With MACE-MPA-0 (machine-learned potential), we obtain for triclinic Zn5CdS2Se4 (space group P1, triclinic) (remark: without LO-TO splitting) a maximum zone-center phonon frequency (no LO-TO splitting) of 284 cm-1.

Calculations on tetragonal Ir5Pt3 (space group P4/mmm, tetragonal) (at a pressure of 5 GPa) with r²SCAN+SOC yield a calculated energy gap of 0.0 eV.